{"formula": "N occupying the oxygen site in a-InGaZnO4", "case": "at an O site originally bonded to Ga at 1.83 Å, Ga at 1.85 Å, Zn at 1.96 Å", "xc": "DD-PBE0", "remark": "a learned potential made the glass; not checked against measurements, and a related check on crystals missed; one site in one model", "V_O filling energy per ½N2 (charge 0 vacant, -1 occupied, ε_F at the CBM, negative if energy is released) [eV]": -0.33, "V_O filling energy per ½N2 (charge +2 vacant, -1 occupied, ε_F at the CBM, negative if energy is released) [eV]": -1.15}